First-principles data

CuSbTe2 (space group P-4m2) / SevenNet-0 (machine-learned potential) / lowest zone-centre optic mode frequency (negative when imaginary): 35.03 1/cm